Computed values

- As1 Ga5 Sc1 (space group #129): DFT (r2SCAN) density ρ 5.84 g/cm³, energy relative to competing phases 164 meV per atom, atomization energy per atom 3.30 eV/atom, DOS at EF 0.39 per eV per atom
- Cd2 Mg13 Ni3 O21 Zn3 (space group #8): r2SCAN+U (remark: the magnetic order is undecided) magnetization M 0.14 Bohr magnetons per atom
- Ce1 Cl3 K1 (space group #62): r2SCAN+U (remark: the magnetic order is undecided) magnetization M 0.40 Bohr magnetons per atom
- F1 K3 O8 Ta2 Tc1 (space group #123): DFT (r2SCAN) bulk elastic modulus 164 GPa
- IrO3 (space group R-3c): r2SCAN+rVV10 heat of formation -0.65 eV/atom
- Al2 Hf1 S5 (space group #2): r2SCAN+rVV10 magnetization M 0.00 Bohr magnetons per atom
- Ga1 Pt1 Si1 (space group #129): DFT (r2SCAN) shear modulus of elasticity 20.5 GPa, tensile modulus 58.7 GPa
- Mg4 Nb2 O9 (space group #165): G0W0 from r2SCAN, before the exciton computed Eg (G0W0, no excitonic correction) 6.09 eV
- Al1 Ir1 K1 Mg1 O6 (space group #149): r2SCAN+rVV10 heat of formation -1.99 eV/atom
- In1 Mg2 (space group #65): DFT (r2SCAN) magnetization M 0.00 Bohr magnetons per atom
- SmAlSF4 (space group P21/c): r2SCAN+rVV10 density ρ 4.55 g/cm³, energy relative to competing phases 73 meV per atom
- Cu1 Hg1 O2 (space group #14), start: HSE06: spin-polarised G0W0 from HSE06 (with r2SCAN+U's spin-orbit coupling added) G0W0(HSE06) quasiparticle gap including SOC 2.90 eV, energy separation between spin-up and spin-down conduction band minima from one-shot GW on HSE06 with spin-orbit interaction 0.00 eV, offset of the lowest unoccupied d level above the conduction band edge from HSE06-based G₀W₀ including spin-orbit coupling 0.46 eV
- Cu1 Ni1 Sc2 (space group #11): DFT (r2SCAN) density ρ 5.19 g/cm³, energy relative to competing phases 13 meV per atom, atomization energy per atom 4.51 eV/atom, DOS at EF 0.66 per eV per atom
- Cs1 O4 Os1 (space group #88): DFT (r2SCAN) heat of formation -1.39 eV/atom
- Bi1 Rh3 S6 (space group #148): r2SCAN+rVV10 heat of formation -0.51 eV/atom
- As1 Cu2 S4 Tl1(3 0 1) (space group #121): r2SCAN+rVV10 (remark: may be polar) specific surface energy 0.35 J m-2
- Mn1 Si2 Ta1 (space group #63): DFT (r2SCAN) heat of formation -0.20 eV/atom
- Cr1 O6 Sc2 Zn1 (space group #1): r2SCAN+U density ρ 4.59 g/cm³, energy relative to competing phases 71 meV per atom
- In1 S4 Ta1 (space group #13): r2SCAN+rVV10 density ρ 5.32 g/cm³, energy relative to competing phases 72 meV per atom, atomization energy per atom 4.76 eV/atom
- Ag1 Cr2 Na2 O8 (space group #2): r2SCAN+U atomic volume 13.6 Å³ per atom
- As3 Au1 Th4 (space group #166): hybrid DFT (HSE06) computed band gap 0.00 eV
- Ra2LaMoO6 (space group C2/m): hybrid DFT (HSE06) atomic volume 16.3 Å³ per atom
- zinc-blende SiC: the RPA on the bulk modulus (on r2SCAN's orbitals) B0 (RPA) 224 GPa; vs measured: bulk modulus 224 GPa (β (cubic))
- CaHf5Sn3 (space group I4/mmm), no spin: DFT (r2SCAN) atomic volume 23.9 Å³ per atom